Ti4SnN2Se (P-6m2, no. 187) / r2SCAN / interband ε2 (0.5 eV) 47 / interband ε2 (0.75 eV) 28 / interband ε2 (1 eV) 30 / interband ε2 (1.25 eV) 30 / interband ε2 (1.5 eV) 21 / interband ε2 (2 eV) 17
Co2Rh3 (C2/m) / r2SCAN / interband ε2 (0.5 eV) 162 / interband ε2 (0.75 eV) 94 / interband ε2 (1 eV) 76 / interband ε2 (1.25 eV) 58 / interband ε2 (1.5 eV) 47 / interband ε2 (2 eV) 29
YNi4Ga8 (I4/mmm) / r2SCAN / interband ε2 (0.5 eV) 59 / interband ε2 (0.75 eV) 37 / interband ε2 (1 eV) 43 / interband ε2 (1.25 eV) 29 / interband ε2 (1.5 eV) 23 / interband ε2 (2 eV) 19
ScMgZrPd (P4mm) / r2SCAN / interband ε2 (0.5 eV) 39 / interband ε2 (0.75 eV) 54 / interband ε2 (1 eV) 45 / interband ε2 (1.25 eV) 45 / interband ε2 (1.5 eV) 31 / interband ε2 (2 eV) 17
La2RuCu2 intermetallic (C2/m, no. 12) / r2SCAN / interband ε2 (3 eV) 14 / interband ε2 (5 eV) 5.9
barium rhodium antimonide BaRh5Sb3 (Cmcm, no. 63) / r2SCAN / interband ε2 (3 eV) 9.2 / interband ε2 (5 eV) 6.0
TiTa5C4 (C2/m) / r2SCAN / interband ε2 (0.5 eV) 38 / interband ε2 (0.75 eV) 34 / interband ε2 (1 eV) 28 / interband ε2 (1.25 eV) 26 / interband ε2 (1.5 eV) 27 / interband ε2 (2 eV) 20
LaYSi3 (Cmcm) / r2SCAN / interband ε2 (3 eV) 11 / interband ε2 (5 eV) 8.9
Sc8As3PSe3 (R-3m, no. 166) / r2SCAN / interband ε2 (0.5 eV) 39 / interband ε2 (0.75 eV) 21 / interband ε2 (1 eV) 17 / interband ε2 (1.25 eV) 9.6 / interband ε2 (1.5 eV) 7.4 / interband ε2 (2 eV) 4.2
La2Ag3Zn4In intermetallic (P-4m2, no. 115) / r2SCAN / interband ε2 (0.5 eV) 115 / interband ε2 (0.75 eV) 52 / interband ε2 (1 eV) 35 / interband ε2 (1.25 eV) 21 / interband ε2 (1.5 eV) 15 / interband ε2 (2 eV) 13
Ba2Pd5Pt5 intermetallic (Pmmm, no. 47) / r2SCAN / interband ε2 (3 eV) 10 / interband ε2 (5 eV) 5.2
Sr4Ag3Au intermetallic (Pmm2, no. 25) / r2SCAN / interband ε2 (0.5 eV) 23 / interband ε2 (0.75 eV) 43 / interband ε2 (1 eV) 25 / interband ε2 (1.25 eV) 17 / interband ε2 (1.5 eV) 12 / interband ε2 (2 eV) 8.7